DFT results

a 5-atom Sb cluster on Si(100)-(2×1), with one H on each dimer atom, unreacted with the surface
functional: r2SCAN+rVV10
remark: this method missed its lab check; the flat form isn't level
E(heaped or upright) − E(flat-lying): -1.08 eV

a 4-atom Mg cluster on bare wurtzite ZnO(10-10), unreacted with the surface
functional: PBEsol
remark: the same calculation in r2SCAN+rVV10 missed its lab check; rests on an intact structure that is metastable against reacting with the surface; the flat form isn't level
E(heaped or upright) − E(flat-lying): 0.08 eV

a 6-atom Ta cluster on monolayer MoTe2, unreacted with the surface
functional: PBEsol
remark: the same calculation in r2SCAN+rVV10 missed its lab check; the program warned about an electronic state; the flat form isn't level
E(heaped or upright) − E(flat-lying): -3.22 eV

supported 4-atom Al cluster on hydroxylated m-HfO₂(1̄11) bearing 2.3 terminal and 2.3 bridging OH groups per square nanometre, no reaction with the surface
functional: HSE06+D3(BJ)//r2SCAN+rVV10
remark: the same calculation in r2SCAN+rVV10 missed its lab check; the flat form isn't level
E(heaped or upright) − E(flat-lying): -0.08 eV

cluster of 3 Mg atoms on α-cristobalite SiO₂(101) terminated by 2.4 OSi(CH3)3 and 2.4 OH groups per square nanometer, no reaction with the surface
functional: r2SCAN+rVV10
remark: this method missed its lab check; may include a change of the surface itself; an atom lies within the surface; the flat form isn't level
E(heaped or upright) − E(flat-lying): -0.33 eV

Ti cluster with 6 atoms on Ag(111), no reaction with the surface
functional: r2SCAN+rVV10
remark: this method missed its lab check; rests on an intact structure that is metastable against reacting with the surface
E(heaped or upright) − E(flat-lying): -0.61 eV

a 3-atom Al cluster on bare RuAl(110), unreacted with the surface
functional: r2SCAN+rVV10
remark: this method missed its lab check; the program warned about an electronic state; the slab's magnetism may be an artefact
E(heaped or upright) − E(flat-lying): 1.90 eV

a 3-atom Bi cluster on monolayer WS2, unreacted with the surface
functional: rev-vdW-DF2
remark: the same calculation in r2SCAN+rVV10 missed its lab check
E(heaped or upright) − E(flat-lying): 0.24 eV

Zn_6 cluster on an h-BN monolayer, no reaction with the surface
functional: r2SCAN+rVV10
remark: this method missed its lab check; a larger cell may hold a lower, longer shape
E(heaped or upright) − E(flat-lying): -0.19 eV

Sn_6 cluster on the clean TiC(100) surface, no reaction with the surface
functional: PBEsol
remark: the same calculation in r2SCAN+rVV10 missed its lab check; a larger cell may hold a lower, longer shape
E(heaped or upright) − E(flat-lying): 0.98 eV

a 6-atom Pt cluster on monolayer 1T-PtSe2, unreacted with the surface
functional: rev-vdW-DF2
remark: the same calculation in r2SCAN+rVV10 missed its lab check; rests on an intact structure that is metastable against reacting with the surface
E(heaped or upright) − E(flat-lying): -0.48 eV

Fe_2 cluster on a 1T-HfS₂ monolayer, no reaction with the surface
functional: r2SCAN+rVV10
remark: this method missed its lab check; rests on an intact structure that is metastable against reacting with the surface
E(heaped or upright) − E(flat-lying): 0.98 eV